Compound	Symmetry	System	Theory	Remark	Energy measured from that of the P1 ordering with an unlike-pair fraction of 50% [meV/atom]
ordered NiBr0.5Cl1.5	P-1	P-1 order with 43% unlike pairs	B3LYP	doubtful: it includes the strain energy of another functional's geometry	-1.305
InGa3Al2As2Sb4	P1	P1 order with 36% unlike pairs	PBE0	doubtful: it includes the strain energy of another functional's geometry	6.813